compound, symmetry, case, functional, remark, result
HfO₂, -, "(100)-oriented film, thickness ~8 Å, S replacing the outermost O atoms", HSE06@PBE, -, ionisation energy 7.22 eV
Na₂HgO₂, "I4/mmm, No. 139", "Liᵢ⁰, supercell size: 25 atoms, reference: pure elements", r2SCAN+D4, doubtful: it includes the strain energy of another functional's geometry, defect formation energy -0.56 eV
hcp Ag, -, "(0001) slab, 12.0 Å thin film", SCC-DFTB (tight binding), -, electronic density of states near the Fermi level (within about 0.2 eV) 0.361 states/eV per atom
As₂Se₃, -, "V_Se⁰ (site 1 of 3) in a sheet, 30-atom supercell", r²SCAN, doubtful, CBM depth below vacuum 4.36 eV
NbSeTe, "P3m1, No. 156", "Seᵢ⁰, supercell size: 36 atoms, reference: pure elements", rev-vdW-DF2, doubtful: it includes the strain energy of another functional's geometry, defect formation energy 2.22 eV
W2CrMoO12, Cm, -, rVV10, -, K_0 59 GPa
ordered W₀.₅Mo₀.₅Si₂, -, "(100)-oriented film, approximately 8 Å in thickness, {001}-oriented with respect to the parent tetragonal axes", PW91, -, electronic density of states near the Fermi level (within about 0.2 eV) 0.516 states/eV per atom
brucite MgH₂O₂, -, "2D slab, N = 5 layers", PBE+D3, -, ionisation energy 4.52 eV